Computed values

Formula, Space group, Functional, Energy gap E_g from HSE06 with spin-orbit interaction [eV]
Se₅Ti, #63, HSE06 with spin-orbit coupling, 0.12